{"formula": "a-Al2O3 (7.2 OH/nm²)", "case": "Si atom (in C3H9Si; bonded to 3 C, and to O of the surface) of the adsorbed product of the step O-H* + SiMe3(NMe2) → O-SiMe3* + HNMe2, adsorbed at an areal density of 0.90/nm²", "xc": "r2SCAN ΔSCF on r2SCAN+rVV10 geometries", "remark": "not checked against measurements; one small patch, and a learned potential made the glass; the surface is metastable, as it has a lower form; the product may have lower forms", "core-level Si 2p3/2 binding-energy shift (relative to Si bonded to N and 3 C in gaseous SiMe3(NMe2)) [eV]": -0.64, "initial-state part of the Si 2p3/2 shift (relative to Si bonded to N and 3 C in gaseous SiMe3(NMe2)) [eV]": -0.09, "final-state (screening) part of the Si 2p3/2 shift (relative to Si bonded to N and 3 C in gaseous SiMe3(NMe2)) [eV]": -0.55}
{"formula": "(0001) face of ruthenium with 25% of its hcp hollows filled by oxygen in a 2×2 superstructure", "case": "Si atom (bonded to 4 Cl) of intact adsorbed SiCl4, adsorbed at an areal density of 0.99/nm²", "xc": "PBEsol ΔSCF on r2SCAN+rVV10 geometries", "remark": "not checked against measurements; at best metastable, as a reacted form is lower", "core-level Si 2p3/2 binding-energy shift (relative to Si bonded to 4 Cl in gaseous SiCl4, after adding the adsorbate-free surface's work function) [eV]": -1.59}
{"formula": "adsorbate-free Cu (111) facet", "case": "Si atom (in CH3Cl2Si; bonded to C and 2 Cl, and to Cu of the surface) of reacted SiMeCl3 (split into CH3Cl2Si (on Cu) and Cl (on Cu)), adsorbed at an areal density of 1.14/nm²", "xc": "RPBE ΔSCF on r2SCAN+rVV10 geometries", "remark": "not checked against measurements; other products may be lower", "core-level Si 2p3/2 binding-energy shift (relative to Si bonded to C and 3 Cl in gaseous SiMeCl3, after adding the adsorbate-free surface's work function) [eV]": -3.46}
{"formula": "Ir(111) slab with a p(2×2) array of O adatoms in threefold fcc positions (¼ monolayer)", "case": "Si atom (bonded to 3 Cl and Si; one of 2 alike) of intact adsorbed Si2Cl6, adsorbed at an areal density of 0.98/nm²", "xc": "RPBE ΔSCF on r2SCAN+rVV10 geometries", "remark": "not checked against measurements; at best metastable, as a reacted form is lower", "core-level Si 2p3/2 binding-energy shift (relative to Si bonded to 3 Cl and Si in gaseous Si2Cl6, after adding the adsorbate-free surface's work function) [eV]": -1.05}